Calculated properties

formula	symmetry	case	functional	remark	result
amorphous InGaZnO_x (In/Ga/Zn molar ratio 1/4/1)	-	O atom (bonded to 1 In, 1 Ga and 2 Zn; 2.81 Å from the defect) at interstitial H (charge -1; as H on metal; nearest metals In at 1.9 Å, Ga at 1.9 Å, Zn at 2.6 Å, Ga at 2.8 Å and Zn at 3.1 Å)	r2SCAN	such values missed their lab check; a learned potential made the glass; usually not the lowest form at this charge; includes a lasting rearrangement of the glass; the sign means little, as η is near 1	¹⁷O quadrupole coupling constant (C_Q) 1.89 MHz; ηQ 0.97
InP(110) slab, initially bare, with Br surface coverage of 12.2 atoms per square nanometre	-	removal of one surface atom as InBr2(g), 1.47 nm² supercell	r2SCAN+rVV10	not checked against measurements; a rebuilt layer, which a real surface needn't reach; an upper bound	ΔE_removal at the most favorable site found, with any ligands drawn from the surface 3.09 eV
Zn4SeS3	P-43m	palladium at an interstitial site (Pd_i), ordered alloy	r2SCAN	-	shortest Pd–Zn bond length, q = +1 2.58 Å; shortest Pd–S bond length, q = 0 2.47 Å
Ag	Fm-3m	osmium diffusion via vacancies, substitutional on the Ag site, paired with V_Ag	r2SCAN	-	q_Bader(Os) at the transition state -0.06 e; transition-state osmium magnetic moment 1.95 Bohr magnetons; relaxation volume ΔV_rel at the transition state -4.9 Å^3; closest Os-Ag contact in the saddle-point configuration 2.68 Å
Mg3Pt intermetallic	P63cm	structure optimized with r2SCAN	r2SCAN + Boltzmann transport with a constant relaxation time	this method missed its lab check on Hall coefficients for a constant mean free path; may not be converged	initial slope dρ_H/dB of the ordinary Hall resistivity for B ∥ a at 295 K (negative if electron-like) 3.83 ×10⁻¹⁰ m³/C; RH (ordinary, B → 0, B ∥ c, T = 295 K, negative if electron-like) 0.734 ×10⁻¹⁰ m³/C; ordinary RH at 295 K (low-field limit, directional average, negative if electron-like) 2.80 ×10⁻¹⁰ m³/C
bixbyite In2O3	Ia-3	N on O's site, charge +2, spin 1/2, about C1 symmetry, nucleus: In with 5 O at 2.09 to 2.21 Å and 1 N at 2.32 Å, 2.32 Å from the atom with the most spin	HSE06	the isotropic part lacks core polarization	indium-115 isotropic HFC constant -219 MHz; anisotropic ¹¹⁵In hyperfine interaction constant b (A∥ = a + 2b) 13.2 MHz
hydroxylated m-ZrO2(001) (7.5 μ-OH per nm²)	-	band of the Si-O stretch of O bonded to Si and two Zr (mixed with the skeletal bend at Si bonded to three C and O; one mode per cell) at the reacting site after the step O-H* + SiMe3(NMe2) → O-SiMe3* + HNMe2, 1.1 nm² surface cell	r2SCAN+rVV10	the product may have lower forms	mean length of the bonds involved in the stretch 1.662 Å; Cartesian spring constant between the bonded atoms along the internuclear axis 20.3 eV/Å²; fraction of the band's vibrational character from the assigned motion 59 %
cleavage of hydrogen from surface-bound CH3CH2CHC, with CH3CHCHC and H both staying adsorbed, on Ni2Al3(10-11) terminated by aluminum	-	-	rev-vdW-DF2	not checked against measurements	reaction energy with each species adsorbed separately 0.08 eV
single Zr atom adsorbed on Pd(111)	-	-	r2SCAN+rVV10	this method missed its lab check on metal adatoms; the program warned about an electronic state; the slab's magnetism may be an artefact	adsorption energy referenced to the isolated gas-phase atom (negative if bound) -7.260 eV
InGaZnO4 (indium gallium zinc oxide)	P2/m	pair made of aluminum at the gallium position and a gallium vacancy (AlGa–VGa), cation-ordered structure, total magnetic moment 0 μB for q = -1 and 1 μB for q = -2, metastable configuration at q = -1	HISS	one charge is never the lowest (negative U); a lower electronic state was found; one vibration describes it poorly; such values missed their lab check	Huang–Rhys factor on the q = -1 potential energy surface, starting from the q = -2 structure 36; 1D effective phonon energy ħΩ, charge -1, -1/-2 CCD 73 meV; 1D effective phonon energy ħΩ, charge -2, -1/-2 CCD 37 meV
the aqueous equilibrium [Bi(NO3)(H2O)7]²⁺ ⇌ [Bi(NO3)(OH)(H2O)5]⁺ + H2O + H⁺	-	ligand, in any protonation state: nitrate	ωB97M-V/SMD//B3LYP-D4 with 12 explicit outer waters plus a DLPNO-CCSD(T) correction found without them	the same calculation in ωB97M-V/SMD missed its lab check; the method's mean absolute error on like measurements is 1.9 log units; a species often fell apart among outer waters; a species may have a lower form	pKa (25 °C) 2.7
amorphous In-Ga-Zn oxide (In:Ga:Zn = 3:1:1)	-	Ga atom (bonded to 4 O; to 5 O without the defect; 3.92 Å from the defect) at an O vacancy (charge 0; the missing O was bonded to 2 In and 2 Zn; nearest metals In at 1.6 Å, In at 1.8 Å, Zn at 2.3 Å, Zn at 2.5 Å and Zn at 3.2 Å)	LAK on r2SCAN geometries	such values missed their lab check; a learned potential made the glass; includes a lasting rearrangement of the glass	⁷¹Ga QCC (C_Q) -13.3 MHz
amorphous Ga-Zn-O with Ga:Zn = 1:1	-	Ga atom (bonded to 5 O; 3.37 Å from the defect) at interstitial H (charge +1; as a hydroxyl; nearest metals Zn at 2.5 Å, Ga at 2.5 Å, Zn at 2.5 Å, Zn at 2.6 Å and Ga at 2.8 Å)	r2SCAN	such values missed their lab check; a learned potential made the glass; includes a lasting rearrangement of the glass	⁷¹Ga QCC (C_Q) 10.8 MHz; ηQ 0.67
commensurately grown Si0.75Ge0.25 on the (001) surface of silicon	-	Si atom (bonded to 3 Si at 2.34 to 2.43 Å; 2.1 Å from the defect's centre; 7.6 Å into the Si0.75Ge0.25 from the other interface) at a Si vacancy (charge -2; 7.6 Å into the Si0.75Ge0.25 from the interface) in a stack	PBEsol ΔSCF on HSE06 geometries	atoms' shifts narrowly missed their lab check; one small model of the interface; the frozen core made Si's shifts 12% too large in test molecules	ΔBE (Si 2p, same atom, with defect minus without) -0.74 eV; initial-state part of the defect-induced Si 2p BE shift (same atom, with vs. without the defect) -0.54 eV; Si 2p ΔBE, final-state part (with defect minus without, same atom) -0.20 eV
Mo	Im-3m	Cr_Mo at the unstable stacking fault along the 1/2[11-1] slip path on (112)	PBEsol on r2SCAN geometries	not checked against measurements; the guest's magnetic state differs between sites; this method finds another magnetic state	E_seg at the site nearest the fault plane, negative for binding -0.183 eV
MgZnO2 (magnesium zinc oxide)	Pmc21	fluorine at the oxygen position (FO), ordered alloy, substitution at a 2a site surrounded by 2 magnesium and 2 zinc atoms, on average 1.98 Å away	r2SCAN with HSE06 band edges + a hydrogenic model with r2SCAN's band mass	the host's gap may be too narrow; this method missed its lab check	ε(1+/0) − Ev 3.78 eV; Ec − ε(1+/0) 0.08 eV
unpassivated clean GaAs(110) surface	-	reaction Ga(CH3)3(g) → Ga(CH3)2* + CH3* (dissociative adsorption; Ga(CH3)2 goes to the Bi atom and CH3 to the Ga atom) at two bonded surface atoms (bare Ga and bare Bi), 1.35 nm² supercell	transition-state theory on rev-vdW-DF2//r2SCAN+rVV10	r2SCAN+rVV10 missed its lab check on barriers; a barrierless path may exist; this method's largest rise lies between other states	log10 of the rate constant in s⁻¹ from the adsorbed state at 400 °C 11.5; log10 of the rate constant in s⁻¹ from the adsorbed state at 550 °C 11.7; log10 of the rate constant in s⁻¹ from the adsorbed state at 700 °C 11.9
a C vacancy near the interface of nitrided SiO2 on the polar faces of 4H-SiC	-	3.2 Å into the 4H-SiC from interface 2, the C face, (000-1), of 4H-SiC against nitrided SiO2, at a site bonded to 4 Si	r2SCAN	one site in one model; shallow levels aren't counted; includes a wider rearrangement of the stack; the carrier is trapped on other atoms nearby; involves a charge that breaks a bond of the interface's own	lowest-formation-energy charge state with the Fermi level at the valence band edge of 4H-SiC 2 e; stable charge state for EF at the 4H-SiC conduction band minimum -1 e
gaseous Si(NHMe)	-	name: (methylamido)silicon	binary-encounter-Bethe (BEB) theory on Hartree-Fock orbitals with an ωB97M-V threshold	this method missed its lab check	maximum total electron-impact ionization cross section 9.17 Å²
VSi2 (vanadium silicide)	P6222	oxygen at an interstitial site (O_i), H2O and H2 partial pressures of 1 bar each, compound formation neglected	RPBE on rescaled r2SCAN geometries	not checked against measurements	log10 of the oxygen solubility (atoms per host atom) at 100 °C -39.7; log10 of the oxygen solubility (atoms per host atom) at 400 °C -22.9; log10 of the oxygen solubility (atoms per host atom) at 800 °C -14.9
amorphous InGaZnO_x (In/Ga/Zn molar ratio 10/1/1)	-	In atom (bonded to 5 O; to 6 O without the defect; 2.00 Å from the defect) at an O vacancy (charge +2; the missing O was bonded to 3 In and 1 Zn; nearest metals In at 2.0 Å, Zn at 2.2 Å, In at 2.2 Å, In at 2.9 Å and Zn at 3.1 Å)	LAK on r2SCAN geometries	such values missed their lab check, which had only other elements; a learned potential made the glass; includes a lasting rearrangement of the glass; the sign means little, as η is near 1	indium-115 quadrupolar coupling C_Q 309 MHz
the transition state of the gas-phase ligand exchange RhCl3 + SiH(CH3)3 → RhHCl2 + SiCl(CH3)3	-	triplet path	ωB97X-D3(BJ)	-	Si···Cl separation in the nascent bond 2.57 Å; Mayer bond order of the forming Si-Cl bond 0.34
amorphous In-Ga oxide (In:Ga = 1:5)	-	O atom (bonded to 2 Ga; 1.78 Å from the defect) at interstitial H (charge +1; as a hydroxyl; nearest metals Ga at 2.5 Å, Ga at 2.6 Å, In at 2.8 Å, Ga at 2.8 Å and In at 2.9 Å)	HSE06 on r2SCAN geometries	such values missed their lab check; a learned potential made the glass	¹⁷O quadrupole coupling constant (C_Q) -4.81 MHz
W	Im-3m	ordered substitutional alloy with Sb occupying 1/16 of the W sites, neutral W15Sb supercell, space group Pm-3m, uniaxial tension along [100], transverse stresses relaxed	r2SCAN	-	true stress σ at a tensile strain of 15% 25.1 GPa; true stress σ at a tensile strain of 17.5% 24.2 GPa